beta-silicon nitride (#176), Zn replacing Si, charge -1, spin 1/2, about Cs symmetry, nucleus: N with 2 Si at 1.74 Å and 1 Zn at 1.99 Å, with the most spin by r2SCAN on HSE06 geometries (remark: in a test radical the isotropic part was over 25% off the all-electron value) -> isotropic ¹⁴N hfcc 46.3 MHz, ¹⁴N anisotropic hyperfine constant b (A∥ = a + 2b) 34.1 MHz